AlZrTaO6 (space group P42nm), (100) surface, 7.0 Å film by r²SCAN+D3(BJ)-ATM -> ionization energy 7.8 eV
Ba3Ga2Ge2 (space group Immm, #71) by HSE06 -> calculated band gap 0.0 eV
Ga6AlP2As5 (space group Cm, #8), Sb substituting for P (next to 1 Al and 3 Ga), 1 in 6 by HSE06 (remark: doubtful: it includes the strain energy of another functional's geometry) -> substitution energy 0.8 eV
Hf2ZrNi (space group P4/mmm, #123), (110) surface plane, 4.5 Å film by r2SCAN -> surface energy 1.7 J/m2
La2NBi (space group P4/nmm), (100) surface, 9.5 Å film by HSE06 -> electron affinity 2.3 eV
CdHgTe2 (space group I-42d, #122), Pb substituting for Cd, 1 in 8 by MACE-MPA-0 (machine-learned potential) -> substitution energy 0.8 eV
Al2B2PSbAs2 (space group P1, #1) by r2SCAN -> density 4.186 g/cm³, mean distance to the nearest neighbour 2.195 Å, lattice constant a 7.036 Å, lattice constant b 7.353 Å, lattice constant c 7.452 Å, mean distance from As to its 4 nearest neighbours 2.296 Å
CrRu2Zn (space group P4/mmm, #123) by HSE06 -> density of states within about 0.4 eV of the Fermi level 0.394 states/eV per atom, shear modulus (Hill average) 108.6 GPa, Young's modulus (Hill average) 282.9 GPa, elastic constant C11 363.3 GPa, elastic constant C12 216.7 GPa, elastic constant C13 176.3 GPa
Zr3Zn4In2 (space group C2/m, #12), (001) surface plane, 14.7 Å film by r²SCAN+D3(BJ)-ATM -> density of states within about 0.2 eV of the Fermi level 0.420 states/eV per atom
Sn3Ge13 (space group Cm, #8), neutral Sn vacancy (site 1 of 3), 48-atom cell by r²SCAN+SOC -> density of states within about 0.4 eV of the Fermi level 0.141 states/eV per atom
H2Cd2O3 (space group P-3m1, #164) by evGW0@r²SCAN -> calculated smallest direct gap 2.309 eV
Zr2N2Te (space group P63/mmc) by r²SCAN+SOC (remark: doubtful: it includes the strain energy of another functional's geometry) -> formation energy -1.7 eV/atom
YSc5InN7 (space group Cm), neutral Y-on-Sc antisite (site 3 of 5), 28-atom cell by LDA -> calculated widest gap near the Fermi level 0.537 eV, calculated gap between filled and empty levels 0.537 eV
Ba8Au5Ag (space group I-4, #82), neutral Ba vacancy (next to 3 Au), 28-atom cell, from the pure elements by MACE-MPA-0 (machine-learned potential) -> formation energy 1.1 eV
K2IrO4 (space group C2/m, #12), (001) surface plane, 11.6 Å film by r²SCAN+D3(BJ) -> net magnetic moment 0.1 μB/atom
HfTaAu (space group P4/nmm, #129), (100) surface plane, 5.1 Å film by mBEEF -> calculated band gap 0.0 eV
La2PdGa (space group P4/mmm, #123), (110) surface plane, 10.3 Å film by LDA (remark: doubtful: it includes the strain energy of another functional's geometry) -> surface energy 0.9 J/m2
BPSe4 (space group I-4, #82), (100) surface plane, 8.4 Å film by r2SCAN -> calculated band gap 0.2 eV
Zr3In (space group P6_3/mmc, #194), neutral Zr-on-In antisite defect (site 1 of 2), 32-atom cell by r2SCAN -> mean outward shift of the defect site's first shell of neighbours 0.000 Å, largest shift of a host atom 0.011 Å
CsYCdBr6 (space group P312, #149), (11-20) surface plane, 7.2 Å film by optB88-vdW -> electron affinity 3.6 eV
InGaSe2 (space group P3m1, #156), Br substituting for Se (site 4 of 4), 1 in 16 by r²SCAN+D3(BJ) -> substitution energy 0.7 eV
Y2Ir3PtSi4 (space group P-4m2, #115) by r2SCAN -> lattice constant a 4.090 Å, lattice constant c 9.968 Å
InSbSe3 (space group P3m1, #156), isolated sheet, 1 layer by rVV10 (remark: doubtful) -> ionization energy 5.6 eV
β-cadmium oxalate by HSEsol -> calculated widest gap near the Fermi level 5.173 eV, calculated gap between filled and empty levels 5.173 eV